DFT results

Within HSE06-D3(BJ)//r2SCAN+rVV10, the reaction Hf* + N2H4(g) → Hf(N2H4)* at a top Hf atom (originally bonded to 6 F; already out on the surface, 6.3 Å from its lattice site) on F-terminated m-HfO2(-111) (18.3 F nm⁻²) (in a rebuilt form of the surface, 1.31 nm² cell) (remark: not checked against measurements; the surface has many rebuilt forms, and lower ones may exist; the surface is metastable, as it has a lower form) is found to have a reaction energy of the ligand's uptake of -1.41 eV.